{"compound": "HgMnTc2O8", "space_group": "P-3m1", "method": "r2SCAN+U+rVV10", "sizes of spin moments (with spin-orbit coupling, Mn) [μB]": 4.14}
{"compound": "Hf1 Ni4 Pt1", "space_group": "F-43m", "method": "r2SCAN meta-GGA", "sizes of spin moments (with spin-orbit coupling, Ni) [μB]": 0.35, "net spin moment (with spin-orbit coupling) [μB per formula unit]": 1.27}
{"compound": "Nb3WTe7Se", "space_group": "R3m", "method": "r2SCAN+rVV10", "sizes of spin moments (with spin-orbit coupling, Nb) [μB]": 0.49, "net spin moment (with spin-orbit coupling) [μB per formula unit]": 0.76}
{"compound": "NaCm3SiS7", "space_group": "P63", "method": "r2SCAN meta-GGA", "sizes of spin moments (with spin-orbit coupling, Cm) [μB]": 6.57}
{"compound": "Pd7Pt3", "space_group": "C2/m", "method": "r2SCAN meta-GGA", "sizes of spin moments (with spin-orbit coupling, Pd) [μB]": 0.19, "sizes of spin moments (with spin-orbit coupling, Pt) [μB]": 0.21, "net spin moment (with spin-orbit coupling) [μB per formula unit]": 1.86}
{"compound": "Eu3 O6 Ta1", "space_group": "R-3", "method": "r2SCAN meta-GGA", "sizes of spin moments (with spin-orbit coupling, Eu) [μB]": 6.40, "net spin moment (with spin-orbit coupling) [μB per formula unit]": 19.92}
{"compound": "Co1 S3 Tl1 V1", "space_group": "P21/m", "method": "r2SCAN meta-GGA", "sizes of spin moments (with spin-orbit coupling, Co) [μB]": 1.92, "sizes of spin moments (with spin-orbit coupling, V) [μB]": 1.57}
{"compound": "As1 Au1 Ce1 O1", "space_group": "P4/nmm", "method": "r2SCAN meta-GGA", "sizes of spin moments (with spin-orbit coupling, Ce) [μB]": 0.31}
{"compound": "Ni5Pt6Sb", "space_group": "Immm", "method": "r2SCAN meta-GGA", "sizes of spin moments (with spin-orbit coupling, Pt) [μB]": 0.23, "net spin moment (with spin-orbit coupling) [μB per formula unit]": 5.33}
{"compound": "Fe3 Ir12 Rh1", "space_group": "P4/mmm", "method": "r2SCAN meta-GGA", "sizes of spin moments (with spin-orbit coupling, Fe) [μB]": 3.21}
{"compound": "O8 P2 Ru1 Tl1", "space_group": "R-3", "method": "r2SCAN meta-GGA", "sizes of spin moments (with spin-orbit coupling, Ru) [μB]": 1.49}
{"compound": "B1 Co6 Sn4", "space_group": "P63/mmc", "method": "r2SCAN meta-GGA", "sizes of spin moments (with spin-orbit coupling, Co) [μB]": 0.62}
{"compound": "Am1 F1 S1", "space_group": "P4/nmm", "method": "r2SCAN meta-GGA", "sizes of spin moments (with spin-orbit coupling, Am) [μB]": 5.49, "sizes of spin moments (with spin-orbit coupling, S) [μB]": 0.14, "net spin moment (with spin-orbit coupling) [μB per formula unit]": 5.84}
{"compound": "F6 I2 Os1", "space_group": "P-1", "method": "r2SCAN+rVV10", "sizes of spin moments (with spin-orbit coupling, Os) [μB]": 1.33}
{"compound": "Rb2TlNpF8", "space_group": "I-4m2", "method": "r2SCAN+U", "sizes of spin moments (with spin-orbit coupling, Np) [μB]": 1.70, "net spin moment (with spin-orbit coupling) [μB per formula unit]": 1.88}
{"compound": "Br2 Cl5 Mn2 Tl3", "space_group": "I4/mmm", "method": "r2SCAN+U+rVV10", "sizes of spin moments (with spin-orbit coupling, Mn) [μB]": 4.42}
{"compound": "BiMnCrO6", "space_group": "P42nm", "method": "r2SCAN+U", "sizes of spin moments (with spin-orbit coupling, Mn) [μB]": 2.58, "sizes of spin moments (with spin-orbit coupling, Cr) [μB]": 2.37}
{"compound": "Pu1 Rb1 Rh1 S3", "space_group": "P21/m", "method": "r2SCAN+rVV10", "sizes of spin moments (with spin-orbit coupling, Rh) [μB]": 0.27, "sizes of spin moments (with spin-orbit coupling, Pu) [μB]": 4.15}
{"compound": "TaNi3S4", "space_group": "P-43m", "method": "r2SCAN meta-GGA", "sizes of spin moments (with spin-orbit coupling, Ni) [μB]": 0.82, "net spin moment (with spin-orbit coupling) [μB per formula unit]": 2.99}
{"compound": "Br8 Cs1 Mn2 Sn1", "space_group": "P-3", "method": "r2SCAN+U+rVV10", "sizes of spin moments (with spin-orbit coupling, Mn) [μB]": 4.33, "sizes of spin moments (with spin-orbit coupling, Sn) [μB]": 0.20, "net spin moment (with spin-orbit coupling) [μB per formula unit]": 9.01}
{"compound": "F6 Fe1 Th1", "space_group": "I4/mmm", "method": "r2SCAN+U", "sizes of spin moments (with spin-orbit coupling, Fe) [μB]": 3.47, "net spin moment (with spin-orbit coupling) [μB per formula unit]": 4.00}
{"compound": "Fe1 Rb1 Se3 Ta1", "space_group": "P21/m", "method": "r2SCAN meta-GGA", "sizes of spin moments (with spin-orbit coupling, Fe) [μB]": 2.78, "sizes of spin moments (with spin-orbit coupling, Ta) [μB]": 0.48}
{"compound": "As1 Ni1 Pu1", "space_group": "P63/mmc", "method": "r2SCAN meta-GGA", "sizes of spin moments (with spin-orbit coupling, Pu) [μB]": 4.69, "sizes of spin moments (with spin-orbit coupling, Ni) [μB]": 0.26, "net spin moment (with spin-orbit coupling) [μB per formula unit]": 4.89}
{"compound": "Co1 H8 Li2 Pa1", "space_group": "P2/m", "method": "r2SCAN meta-GGA", "sizes of spin moments (with spin-orbit coupling, Pa) [μB]": 0.85, "sizes of spin moments (with spin-orbit coupling, Co) [μB]": 0.54, "net spin moment (with spin-orbit coupling) [μB per formula unit]": 1.88}